Calculated properties

With HSE06-D3(BJ)//r2SCAN+rVV10, we obtain for the etch step (*Si)SiCl3 + Cl2(g) → *SiCl + SiCl4(g) (Cl2 breaking the last Si-Si back bond) on Si(111) terminated with one H per outermost Si atom (cell area 1.15 nm²) (remark: r2SCAN+rVV10 missed its lab check on barriers; a lower path may exist) a ΔE‡ relative to the adsorbed state of 1.36 eV, a transition-state energy relative to the separated reactants of 1.07 eV, a reverse activation energy from the adsorbed products of 4.32 eV and a highest overall barrier between any state and a later state, with the desorption step counted of 1.36 eV.

With HSE06-D3(BJ)//r2SCAN+rVV10, we obtain for the etch step (*Ge)2(*GeH)Si(OH) + HF(g) → (*Ge)2(*GeH)SiF + H2O(g) (HF replacing OH) on Si0.5Ge0.5(100), with OH on each dimer's Si and H on its Ge, on alternate sides of the row (at the Si that starts bonded to O at 1.66, Ge at 2.39, Ge at 2.39 and Ge at 2.46 Å, whose 1.66 Å bond breaks, 1.22 nm² cell) (remark: r2SCAN+rVV10 missed its lab check on barriers; one random arrangement of the alloy) an intrinsic activation barrier (referenced to the adsorbed reactants) of 1.20 eV, a transition-state energy relative to the separated reactants of 0.57 eV and a reverse activation energy relative to the adsorbed products of 1.35 eV.